Calculated properties

| Compound | Space group | System | Method | Remark | Result |
|---|---|---|---|---|---|
| Zr₃Al | Pm-3m, cubic | off-center Cl on the Al site | r2SCAN | not checked against measurements | defect formation energy relative to the lowest-energy Cl site at the Zr-rich limit where a native defect becomes spontaneous 0.00 eV; defect formation energy relative to the lowest-energy Cl site at the Al-rich limit where a native defect becomes spontaneous 1.07 eV; defect formation energy relative to the lowest-energy Cl site, with chemical potentials halfway between their extremes 0.21 eV |
| second transition state in the aqueous cleavage of the Si-O bond of Si(OH)3-OGe(OH)3 (a cluster model of SiGe's oxide) by HF with H3O⁺ | - | 3 further explicit waters, etchant at 1 mol/L, its parts already together, associative path; at this point: H transfer | B3LYP-D4/C-PCM | - | Si–O distance to the leaving group 1.824 Å; unsigned wavenumber of the imaginary mode 432 cm^-1 |